First-principles data

According to r2SCAN+rVV10 and r2SCAN, GaInCu₂Te₂Se₂ (#5) has a stiffness matrix element C46 of -0.5 GPa.
According to hybrid DFT (HSE06), BiMnB₂O₆ (#2) has a high-frequency dielectric constant of 4.42, a refractive index (RI) of 2.10, a birefringence Δn of 0.231, a sub-gap reflectivity R of 0.126 and a high-frequency polarizability α∞ of 13.8 Å³ per formula unit.
According to DFT (r2SCAN), O3-RhNaO₂ (temp. 300 K) has a phonon frequency at 50% of cumulative κ_lat (grain size 100 nm) of 147 cm-1 and a phonon frequency at 90% of cumulative κ_lat (grain size 100 nm) of 248 cm-1.
At the DFT (r2SCAN) level, rhombohedral europium oxyfluoride (temp. 600 K) shows an intragranular κ_lat along the a axis (grain size 100 nm) of 3.5 W/m·K, a lattice thermal conductivity along the b axis within a single 100 nm grain of 3.5 W/m·K and a lattice thermal conductivity along the c axis within a single 100 nm grain of 2.3 W/m·K.
According to DFT (r2SCAN), ZnCsBP₂O₈ (#2) has an E_form of -2.42 eV per atom.
At the DFT (r2SCAN) level, Ba₄MgC₄N₈F₂ (#14) shows a C–N nearest-neighbor distance of 1.23 Å, a Mg–N nearest-neighbor distance of 2.18 Å and a Ba–F nearest-neighbor distance of 2.57 Å.
According to r2SCAN and r2SCAN+rVV10, Ta₃SBr₇ (#8) has a refractive index with the optical electric field parallel to the z axis of 2.112, a na of 2.586 and a refractive index for polarisation parallel to the b-axis of 2.596.
According to DFT (r2SCAN), monoclinic zirconium tetrafluoride has a position of the strongest infrared absorption band of 480 cm-1, an integrated intensity of the strongest infrared absorption band of 410 km/mol, a total intensity of the IR-active modes of 2665 km/mol and a highest polar LO phonon frequency of 690 cm-1.
According to DFT (r2SCAN), the Al 2p core level of alpha-AlF3 (R-3c) (reference: aluminium, in space group 225) has a core-level-to-VBM binding energy difference of 71.96 eV, a chemical shift of the core level of -0.74 eV, an initial-state shift of -4.42 eV and a final-state part of the XPS binding energy shift of 3.69 eV.
According to r2SCAN+rVV10, BiCa₂ (#139) has a Ca c-axis RMS displacement at 298 K of 0.109 Å, a root mean square atomic displacement (Ca, ⊥ c, 298 K) of 0.118 Å, a Bi c-axis RMS displacement at 298 K of 0.090 Å and a root mean square atomic displacement (Bi, ⊥ c, 298 K) of 0.106 Å.
At the HSE06 with spin–orbit coupling level, holes in Cu2InAlSe4 (I-4) shows a Seebeck coefficient at 600 K and a carrier concentration of 1e+18 cm⁻³ of 660 uV/K, a Seebeck coefficient at 600 K and a carrier concentration of 1e+19 cm⁻³ of 462 uV/K, a Seebeck coefficient at 600 K and a carrier concentration of 1e+20 cm⁻³ of 273 uV/K and a Seebeck coefficient at 600 K and a carrier concentration of 1e+21 cm⁻³ of 123 uV/K.
At the PBEsol on HSE06 bands level, electrons in AgAlO2 (P63/mmc) shows a μ_drift (300 K) of 120 cm²/Vs, a density-of-states-weighted mobility at 300 K of 61 cm²/Vs, a diffusion constant at 300 K of 3.1 cm²/s, a transport lifetime τtr at 300 K of 36 fs, an acoustic phonon contribution to resistivity (to the nearest 5%) of 25 and a conductivity effective mass at 300 K of 0.53 mₑ.
According to DFT (r2SCAN), Sn₂TiBa₃O₉ (#164) has a gravimetric heat capacity at constant volume (298 K) of 0.365 kJ/(kg K).
According to DFT (r2SCAN), double perovskite NbScCa₂O₆ (temp. 300 K) has a lattice thermal conductivity of 5.0 W/m·K, an isotope-pure lattice thermal conductivity (LTC) of 5.0 W/m·K, a lattice thermal conductivity κL for 100 nm grains of 3.8 W/m·K, a phonon thermal diffusivity of 1.9 mm²/s, a CV per unit volume of 2.68 MJ/(m³ K) and a mode-heat-capacity-weighted average anharmonic linewidth as a percentage of frequency of 2.4.
According to PBEsol on HSE06 bands with spin–orbit coupling, electrons in wurtzite CdSe (P63mc) has a drift mobility along the a axis at 300 K of 1000 cm²/Vs and a drift mobility along the c axis at 300 K of 980 cm²/Vs.
At the DFT (r2SCAN) level, PdCaSeO₆ (#149) (temp. 300 K) shows a lattice thermal conductivity along the a axis of 20 W/m·K, a κph ∥ b of 20 W/m·K and a lattice thermal conductivity along the c axis of 6.2 W/m·K.
At the PBEsol with spin–orbit coupling level, AlIrRhY₂ (#44) shows a resistivity temperature coefficient α at 300 K of 0.35 % per K, a volume resistivity at 77 K of 8.6 uOhm cm, a 300 K resistivity of a 8 nm line along the most conductive of the three axes of 30 uOhm cm, a current-weighted electron mean free path at 300 K of 5.1 nm, a Drude relaxation time at 300 K of 11 fs and a κe (Wiedemann–Franz, 300 K) of 15 W/m·K.
At the DFT (r2SCAN) level, BiSc₄S₂ (#63) shows a dω_max/dP of 7.3 cm-1/GPa, a Grueneisen coefficient of the highest-lying vibrational mode of 1.64, a lowest mode Grüneisen parameter γi, excluding modes below 50 cm-1 of 0.3 and a B0 of 87 GPa.
According to HSE06 with spin–orbit coupling, hole transport in Al₂CuAgTe₄ (#121) has a largest ratio of power factor to scattering time at 300 K of 5.9 ×10¹⁰ W/(m K² s), a largest ratio of power factor to scattering time at 600 K of 24 ×10¹⁰ W/(m K² s) and a largest ratio of power factor to scattering time at 900 K of 48 ×10¹⁰ W/(m K² s).
According to DFT (r2SCAN), Co₇Mo₆ (#166) has a vibrational Helmholtz free energy at 50 K of 34 meV per atom, a vibrational Helmholtz free energy at 100 K of 32 meV per atom, a vibrational Helmholtz free energy at 200 K of 16 meV per atom, a vibrational Helmholtz free energy at 298 K of -11 meV per atom, a vibrational Helmholtz free energy at 600 K of -134 meV per atom and a vibrational Helmholtz free energy at 1000 K of -357 meV per atom.
At the r2SCAN+rVV10 level, In₃AgSe₅ (#1) shows a calculated direct band gap of 0.88 eV.
According to r2SCAN+U, Fe₂CuSr₃O₈ (#25) (temp. 300 K) (remark: metallic, and in good metals electrons carry most of the heat; the lattice part leaves out scattering by electrons, so may be too high) has a lattice thermal conductivity along the a axis of 3.3 W/m·K, a κph ∥ b of 1.7 W/m·K and a lattice thermal conductivity along the c axis of 2.7 W/m·K.
According to r2SCAN+rVV10, Ca₆S₅ (#12) (temp. 600 K) has a cutoff frequency for 50% of the phonon heat transport of 82 cm-1 and a cutoff frequency for 90% of the phonon heat transport of 180 cm-1.
According to r2SCAN with spin–orbit coupling, RhLa₃O₆ (#148) (remark: The undoped crystal's own electrons and holes change the coefficient by 10 μV/K or more up to 10¹⁸ per cm³ at 900 K, and the second set's often at heavier doping and lower temperature too. Those values hang on the gap, and on giving electrons and holes the same relaxation time. r2SCAN usually makes a gap too narrow. HSE06 gives these bands a gap of 3.23 eV; The holes are so heavy that they may hop rather than move in bands, which the calculation assumes) has an intrinsic carrier density at 900 K of 9.8e+16 per cm³.
At the DFT (r2SCAN) level, lanthanum gallogermanate (La₃Ga₅GeO₁₄) (#150) shows an average volume per atom of 12.9 Å³ per atom.
According to r2SCAN+rVV10, VAgRb₂Se₄ (#70) (temp. 300 K) has a 100 × F_cubic/F_harmonic at classical thermal displacements of 22, a percent 4-phonon contribution to τ⁻¹ of heat-carrying phonons of 28 and a Wigner coherence term as a percentage of total κL of 28.
At the HSE06 with spin–orbit coupling level, negative charge carriers (e⁻) in KH₄C₂PO₆ (#4) (remark: The electrons are so heavy that they may hop rather than move in bands, which the calculation assumes) shows a Seebeck coefficient at 300 K and a carrier concentration of 1e+18 cm⁻³ of -736 uV/K, a Seebeck coefficient at 300 K and a carrier concentration of 1e+19 cm⁻³ of -538 uV/K, a Seebeck coefficient at 300 K and a carrier concentration of 1e+20 cm⁻³ of -341 uV/K and a Seebeck coefficient at 300 K and a carrier concentration of 1e+21 cm⁻³ of -153 uV/K.
According to DFT (r2SCAN), MoHoB₄ (#55) (temp. 600 K) has a 100 × F_cubic/F_harmonic at classical thermal displacements of 16, a percent 4-phonon contribution to τ⁻¹ of heat-carrying phonons of 3 and a Wigner coherence term as a percentage of total κL of 3.
At the r2SCAN+U and HSE06 level, ZnNiPtO4 (Imma) shows a static dielectric constant κ of 9.1.
According to HSE06 with spin–orbit coupling, chromium dinitride (CrN₂) (#187) has an intrinsic carrier density at 300 K of 1.8e+15 per cm³, an intrinsic carrier density at 600 K of 5.2e+17 per cm³ and an intrinsic carrier density at 900 K of 5e+18 per cm³.
At the DFT (r2SCAN) level, Cu2HgIn2S5 (Cm) shows a vibrational Helmholtz free energy at 50 K of 32 meV per atom, a vibrational Helmholtz free energy at 100 K of 27 meV per atom, a vibrational Helmholtz free energy at 200 K of 5 meV per atom, a vibrational Helmholtz free energy at 298 K of -27 meV per atom, a vibrational Helmholtz free energy at 600 K of -168 meV per atom and a vibrational Helmholtz free energy at 1000 K of -413 meV per atom.
According to r2SCAN and r2SCAN+rVV10, Nb₃TeI₇ (#156) has a static dielectric constant κ of 9.8.